First-principles data

- argutite (germanium dioxide), substitutional iridium impurity at the germanium site, minimum-energy configuration at every charge state: DD-r2SCAN (remark: the supercell may bias an open shell's anisotropy; not checked against measurements) ∂E^f/∂ε_biax, (001) plane, tensile ε > 0, q = +1, E_F = VBM -37 meV/%, linear coefficient of E_f(ε) for uniaxial stress in the [100] direction, ε > 0 in tension, charge state +1, ε_F at the VBM -10 meV/%
- alpha-Al2O3 in R-3c, Mg on Al's site next to Zr on Al's site, in its lowest form at each charge: HSEsol (remark: the supercell may bias an open shell's anisotropy; not checked against measurements) ∂E^f/∂ε_biax, (001) plane, tensile ε > 0, q = -1, E_F = VBM -539 meV/%, strain derivative of the defect formation energy for uniaxial stress along [100] (tensile strain positive), charge state -1, E_F at the VBM, minimum over defect orientations -206 meV/%, max ∂E_form/∂ε for [100] uniaxial stress, tension positive, maximum taken over orientations, charge state q = -1, ε_F = VBM -176 meV/%
- cubic scandium oxide in Ia-3, substitutional fluorine impurity at the oxygen site adjacent to a substitutional fluorine impurity at the oxygen site, minimum-energy configuration at every charge state: DD-r2SCAN (remark: the supercell may bias an open shell's anisotropy; not checked against measurements) (dE_f/dε_∥)_min over orientations, (001) biaxial strain, tension positive, q = -1, E_F = E_VBM -121 meV/%, maximum dE_f/dε over defect orientations for biaxial tensile strain in the (001) plane, q = -1, E_F at the VBM -67 meV/%, strain derivative of the defect formation energy for uniaxial stress along [110] (tensile strain positive), charge state -1, E_F at the VBM, minimum over defect orientations -75 meV/%, max ∂E_form/∂ε for [110] uniaxial stress, tension positive, maximum taken over orientations, charge state q = -1, ε_F = VBM -18 meV/%
- rutile tin dioxide in P42/mnm, substitutional nickel impurity at the tin site, minimum-energy configuration at every charge state: DFT-r2SCAN (remark: the spin is unsure; the supercell may bias an open shell's anisotropy; not checked against measurements) ∂E^f/∂ε_biax, (001) plane, tensile ε > 0, q = -1, E_F = VBM 55 meV/%, linear coefficient of E_f(ε) for uniaxial stress in the [100] direction, ε > 0 in tension, charge state -1, ε_F at the VBM 11 meV/%
- HfZrO4 in Pc, Mg on Hf's site next to W on Hf's site, an ordered alloy, in its lowest form at each charge: DD-r2SCAN (remark: the supercell may bias an open shell's anisotropy; not checked against measurements) ∂E^f/∂ε_biax, (001) plane, tensile ε > 0, q = -2, E_F = VBM 27 meV/%, linear coefficient of E_f(ε) for uniaxial stress in the [100] direction, ε > 0 in tension, charge state -2, ε_F at the VBM 56 meV/%
- monoclinic hafnium oxide in P21/c, substitutional niobium impurity at the hafnium site adjacent to interstitial fluorine, minimum-energy configuration at every charge state: DD-r2SCAN (remark: the supercell may bias an open shell's anisotropy; not checked against measurements) ∂E^f/∂ε_biax, (001) plane, tensile ε > 0, q = -1, E_F = VBM 38 meV/%, linear coefficient of E_f(ε) for uniaxial stress in the [100] direction, ε > 0 in tension, charge state -1, ε_F at the VBM -12 meV/%
- hexagonal La2O3 in P-3m1, Hf on La's site next to Zr on La's site, in its lowest form at each charge: DFT-HSE06 (remark: the supercell may bias an open shell's anisotropy; not checked against measurements) ∂E^f/∂ε_biax, (001) plane, tensile ε > 0, q = -1, E_F = VBM 155 meV/%, strain derivative of the defect formation energy for uniaxial stress along [100] (tensile strain positive), charge state -1, E_F at the VBM, minimum over defect orientations -69 meV/%, max ∂E_form/∂ε for [100] uniaxial stress, tension positive, maximum taken over orientations, charge state q = -1, ε_F = VBM 74 meV/%